DFT results

Compound  Symmetry  Functional  Density of states within about 0.2 eV of the Fermi level [states/eV per atom]  Mean Fermi velocity [10⁵ m/s]  Drude plasma energy (mean over directions) [eV]  Resistivity times mean free path, ρλ (mean over directions) [10⁻¹⁶ Ω m²]
AgCuO2  Pmmm  PBEsol  0.495  3.362  3.592  13.88